Simulation summary

r2SCAN on r2SCAN+rVV10 geometries predicts that a surface Co atom (bonded to 9 Co, and to Mg of the adsorbate; 0.1 Å below the adsorbate-free surface's top heavy atom; one of 3 alike) beside intact adsorbed MgCp2 on bare Co(0001) (coverage 1.19 per nm²) (remark: partly dissociated, with a bond stretched by over 18%; at best metastable, as a reacted form is lower) has a Bader atomic charge q(Co) in the electronic ground state of -0.31 e, a final-state partial charge on Co from Bader analysis, including the charge of the core hole of -0.36 e, a local spin moment m_s(Co) in the ground state of 1.76 μB, a Co local magnetic moment (spin part, with core hole) of 0.45 μB and a spread of initial-state Co 2p3/2 binding-energy shifts over like sites (maximum minus minimum) of 0.08 eV.

r2SCAN on r2SCAN+rVV10 geometries predicts that a Co atom (in C12H10Co2O6; bonded to 6 C and Co) of reacted dicobalt hexacarbonyl tert-butylacetylene (rearranged) on clean (-111)-oriented monoclinic HfO2 surface (coverage 0.76 per nm²) (remark: other products may be lower) has a Bader atomic charge q(Co) in the electronic ground state of 0.57 e.

DFT (r2SCAN) predicts that an extra Co atom in amorphous As2Se3 (charge +1, mean over cells' lowest sites) (remark: a learned potential made the glass; the guest binds to a flaw of the glass in some cells) has a Bader charge of Co of 0.54 e and a total magnetisation of 1 μB.

DFT (r2SCAN) gives amorphous GeSe with one added Co atom (charge -1, mean over cells' lowest sites) (remark: a learned potential made the glass; charge or spin leaves the guest in some cells) a Bader charge of Co of 0.30 e and a total magnetisation of 2 μB.

DFT (r2SCAN) predicts that an interstitial Co atom in organosilicate glass (SiCOH) with one methyl per three Si atoms (charge +1, mean over cells) (remark: the glass is a bond-switching model) has a Bader charge of cobalt (Co) at the beginning of the diffusion hop of 0.82 e, a M_tot at the migration IS of 2 μB, a nearest-neighbor distance of Co in the initial state of migration of 2.05 angstrom and a host strain energy at the start of the migration path of 0.58 eV.

DFT (r2SCAN) predicts that amorphous Al2SiO5 with one added Co atom (charge 0, mean over cells) (remark: a learned potential made the glass) has a Bader charge of cobalt (Co) at the beginning of the diffusion hop of 0.21 e, a M_tot at the migration IS of 1 μB, a nearest-neighbor distance of Co in the initial state of migration of 1.88 angstrom and a host strain energy at the start of the migration path of 2.34 eV.

DFT (r2SCAN) gives cobalt diffusion via vacancies in niobium disilicide [P6222] (on Si's site, paired with a vacancy of Si) a net Bader charge of the Co atom in the transition state of -0.26 e, a transition-state cobalt magnetic moment of 1.56 μB, a saddle-point relaxation volume of 2.2 Å3, a minimum Co-Si distance at the transition state of 2.33 angstrom and a minimum Co-Nb distance at the transition state of 2.64 angstrom.

r2SCAN on r2SCAN+rVV10 geometries gives a Co atom (in C3CoO3; bonded to 3 C, and to 2 Si and Ti of the surface) of reacted Co(CO)3(NO) (split into C3CoO3 (on Si and Ti), N (on Si and Ti) and O (on Si and Ti)) on pristine (001) facet of C54-type TiSi2 (coverage 0.64 per nm²) (remark: the thin slab distorts; the surface is metastable, as it has a lower form; other products may be lower) a Bader atomic charge q(Co) in the electronic ground state of -0.05 e, a final-state partial charge on Co from Bader analysis, including the charge of the core hole of -0.07 e and a screening electrons gained by the adsorbate with the core hole (Bader count, which overstates charge transfer) of 0.79.

r2SCAN on r2SCAN+rVV10 geometries gives a Co atom (in C10H9Co2O4; bonded to 3 C and Co, and to 2 Ir of the surface; one of 2 alike) of reacted dicobalt hexacarbonyl tert-butylacetylene (split into C10H9Co2O4 (on Ir), 2 × CO (on Ir) and H (on Ir)) on bare (111)-oriented iridium surface (coverage 0.63 per nm²) (remark: other products may be lower) a Bader atomic charge q(Co) in the electronic ground state of 0.54 e, a final-state partial charge on Co from Bader analysis, including the charge of the core hole of 0.39 e and a screening electrons gained by the adsorbate with the core hole (Bader count, which overstates charge transfer) of 0.99.

r2SCAN on r2SCAN+rVV10 geometries predicts that a Co atom (bonded to 7 C) of intact adsorbed CoCp(CO)2 on bare anatase TiO2(101) (coverage 0.86 per nm²) has a Bader atomic charge q(Co) in the electronic ground state of 0.58 e, a final-state partial charge on Co from Bader analysis, including the charge of the core hole of 0.48 e and a screening electrons gained by the adsorbate with the core hole (Bader count, which overstates charge transfer) of 0.10.

DFT (r2SCAN) gives cobalt diffusion via vacancies in gold [Fm-3m] (on Au's site, paired with a vacancy of Au) a Q_Bader(Co), lowest-energy state of 0.66 e, a magnetic moment of Co in the lowest-energy state of 2.06 μB, a relaxation volume Ω_rel of the lowest-energy state of -11.1 Å3 and a shortest Co-Au distance in the lowest-energy state of 2.85 angstrom.